Simulation summary

DFT-r2SCAN predicts that GaAl5SbAs5 in P3m1 (-3% (0001) biaxial strain) has a volume of 23 Å³/atom.

DFT-r2SCAN gives Heusler TiAu2In a mean Fermi velocity of 4.370 10⁵ m/s.

rVV10 gives Hf3S2Se3Te in P3m1 ((0001) biaxial strain, ε∥ = -2.4%, ε⊥ = 0) a lowest optical phonon at the zone centre (negative if imaginary) of 19.78 cm⁻¹.

MACE-MPA-0 (machine-learned potential) predicts that Sr3Ti2SnO9 in P-3m1 has an energy of formation of -3.0 eV/atom.

Stillinger-Weber (force field) predicts that ordered Cd0.25Zn0.75S0.5Se0.5 in P3m1 has a shear modulus (Hill average) of 33.43 GPa, a Young's modulus (Hill average) of 87.00 GPa, an elastic constant C11 of 119.0 GPa, an elastic constant C12 of 49.36 GPa, an elastic constant C13 of 48.47 GPa and an elastic constant C33 of 126.6 GPa.

DFT-r2SCAN gives Mg2C3 in C2/m (+3.6% uniaxial strain along [001], other dimensions held) (remark: without LO-TO splitting) a top optical phonon of 1697 cm-1.

DFT-PBEsol predicts that Cs2KH6N3 in Cm has a mean electronic relative permittivity of 2.912 and a long-wavelength refractive index (mean over directions) of 1.706.

PBEsol+DMFT gives CaIrFeGe2 in F222 a largest lasting moment of a d shell in the paramagnet of 1.368 μB, a largest instantaneous moment of a d shell of 2.108 μB and a mass enhancement of the quasiparticles of 2.368.